Computed values

Crystal & Space group & System & Functional & Remark & Result \\
\hline
Al10As8BiP & P-4 & - & HSE06 & - & hole effective mass (harmonic mean over directions) 0.258 mₑ; mixing energy relative to Al5As4Bi and Al5As4P in the I-4 structure 8.872 meV atom⁻¹ \\
AlPd2Y2(1 0 1) slab & P4/mbm & 11.7 Å slab & r2SCAN & - & mean nearest-neighbour distance 2.727 Å; geometric slab thickness excluding atomic radii 10.87 Å; smallest interatomic separation 2.496 Å \\
Ca2MnSnSe4 & P2/m & neutral Sn-on-Se antisite (next to 3 Ca, 1 Mn and 2 Sn), 32-atom cell & HSE06 & doubtful: the run may have ended in a false, metastable or unconverged electronic or spin state & theoretical max. energy gap near EF 0.697 eV; theoretical gap between the highest occupied and lowest unoccupied levels 0.497 eV; net spin magnetisation per cell 18 μ_B \\
HfMg3N6Ti2(0 1 0) slab & C2/m & 13.8 Å slab & r2SCAN & - & theoretical E_gap 1.0 eV \\